{"compound": "orthorhombic B6NP5", "space_group": "Pmm2, orthorhombic", "method": "PBEsol", "formation enthalpy [eV per atom]": -0.39}
{"compound": "HfSnS2Te2", "space_group": "P-3m1", "method": "vdW-DF2", "formation enthalpy [eV per atom]": -0.59}
{"compound": "tetragonal Mn8Ge", "space_group": "I4/mmm, tetragonal", "method": "WC", "remark": "doubtful: it includes the strain energy of another functional's geometry", "formation enthalpy [eV per atom]": -0.05}
{"compound": "tetragonal Sr5Bi2OTe", "space_group": "P4/mmm, tetragonal", "method": "r2SCAN", "formation enthalpy [eV per atom]": -1.77}
{"compound": "tetragonal zinc tungstate (ZnWO4)", "space_group": "I4_1/a, tetragonal", "expt.": "ZnWO4 (P2/c): formation enthalpy -293 kcal/mol (298 K)", "method": "PBEsol", "formation enthalpy [eV per atom]": -1.86}
{"compound": "trigonal PdNi6Ag3Sn2", "space_group": "P-3m1, trigonal", "method": "r2SCAN", "formation enthalpy [eV per atom]": 0.07}
{"compound": "ZrSe2", "space_group": "R-3m", "method": "MS-PBEl", "remark": "doubtful: it includes the strain energy of another functional's geometry", "formation enthalpy [eV per atom]": -1.37}
{"compound": "tetragonal Ti6RhCu", "space_group": "I4/mmm, tetragonal", "method": "rVV10", "remark": "doubtful: it includes the strain energy of another functional's geometry", "formation enthalpy [eV per atom]": -0.24}
{"compound": "rhombohedral ordered Li0.5Na0.5IrO3", "space_group": "R3, rhombohedral", "method": "PBEsol", "formation enthalpy [eV per atom]": -1.12}
{"compound": "hexagonal InSn", "space_group": "P-6m2, hexagonal", "method": "LDA", "formation enthalpy [eV per atom]": 0.02}
{"compound": "ZrPt2S3Se3", "space_group": "P3m1", "method": "SCAN+rVV10", "formation enthalpy [eV per atom]": -0.86}
{"compound": "cubic La3RuSn", "space_group": "Pm-3m, cubic", "method": "PET-OMat-S (machine-learned potential)", "formation enthalpy [eV per atom]": -0.43}
{"compound": "monoclinic Ba4Zn2N2AsP", "space_group": "Pm, monoclinic", "method": "PBEsol", "formation enthalpy [eV per atom]": -0.78}
{"compound": "orthorhombic ordered Ga0.2Al0.8As0.2Sb0.8", "space_group": "Imm2, orthorhombic", "method": "PET-OMAD-S (machine-learned potential)", "formation enthalpy [eV per atom]": -0.16}
{"compound": "trigonal Pt4TiSSe9", "space_group": "P3m1, trigonal", "method": "r2SCAN+rVV10", "formation enthalpy [eV per atom]": -0.63}
{"compound": "orthorhombic La2PdPtAu2Al4", "space_group": "Amm2, orthorhombic", "method": "r2SCAN", "formation enthalpy [eV per atom]": -0.94}